Computed values

formula & symmetry & system & theory & remark & result \\
\hline
MnPt$_8$ & I4/mmm, #139 & +4.5% shear strain between [100] and [001] & MACE-MPA-0 (machine-learned potential) & - & strain energy per atom 8.919 meV atom⁻¹; shear stress component 4.122 GPa \\
GeSi$_5$ & P3m1, #156 & -2.25% biaxial strain in the (0001) plane, other dimensions held & Tersoff (force field) & - & strain energy per atom 15.87 meV atom⁻¹; mean in-plane stress σ$_∥$ (positive = tensile) -5.786 GPa \\
Si$_2$CSn & Fmm2, #42 & +3% biaxial strain in the (010) plane & WC & - & strain energy per atom 20.00 meV atom⁻¹; mean in-plane stress σ$_∥$ (positive = tensile) 5.692 GPa \\
SnSi$_2$ & P3m1, #156 & +1.2% biaxial strain in the (0001) plane & N12 & - & strain energy per atom 3.409 meV atom⁻¹; mean in-plane stress σ$_∥$ (positive = tensile) 1.918 GPa \\
ordered Ge$_{0.5}$Si$_{0.5}$C & P$\bar{6}$m2, #187 & -1% uniaxial strain along [11-20] & r²SCAN+D3(BJ) & - & strain energy per atom 2.159 meV atom⁻¹; uniaxial normal stress (compression negative) -4.555 GPa \\
GaAl$_3$BAs$_5$ & R3m, #160 & -2.25% biaxial strain in the (0001) plane & GFN1-xTB (tight binding) & - & strain energy per atom 9.743 meV atom⁻¹; mean in-plane stress σ$_∥$ (positive = tensile) -3.502 GPa \\
Pb2Sn2Se2TeS & Cm & -0.8% uniaxial strain along [010] & DFT-PBEsol & - & strain energy per atom 0.317 meV atom⁻¹; uniaxial normal stress (compression negative) -0.456 GPa \\
RuGe$_2$ & C2/m, #12 & -1% uniaxial strain along [100] & DFT-HSE06 & - & strain energy per atom 1.653 meV atom⁻¹; uniaxial normal stress (compression negative) -3.458 GPa \\
Ga$_4$AlP$_4$Sb & Imm2, #44 & -3% biaxial strain in the (001) plane & DFT-r2SCAN & - & strain energy per atom 17.57 meV atom⁻¹; mean in-plane stress σ$_∥$ (positive = tensile) -4.464 GPa \\
bismuth dioxide & C2/c, #15 & +3% uniaxial strain along [001], other dimensions held & PET-MAD-S 1.6 (machine-learned potential) & - & strain energy per atom 6.756 meV atom⁻¹; uniaxial normal stress (compression negative) 4.983 GPa \\
B$_2$PSb & P$\bar{4}$m2, #115 & +1.12% shear strain between [110] and [001] & DFT-PBEsol & - & strain energy per atom 0.714 meV atom⁻¹; shear stress component 1.451 GPa \\
CsCoS$_2$ & Immm, #71 & -3.6% uniaxial strain along [001], other dimensions held & MACE-MPA-0 (machine-learned potential) & doubtful: it relaxed to a cell whose proportions differ from the given one's by over 8% & strain energy per atom 2.146 meV atom⁻¹; uniaxial normal stress (compression negative) -0.677 GPa \\